Computed values

PbSnSSe (Pmm2), -2.25% (001) biaxial strain by GGA-PBE => lattice parameter along the a axis 4.150 Å, unit-cell parameter b 5.886 Å, lattice parameter c 4.494 Å, calculated density 6.610 g/cm3, nearest-neighbor distance averaged over all atoms 2.846 Å, minimum distance from S to its nearest neighbors 2.736 Å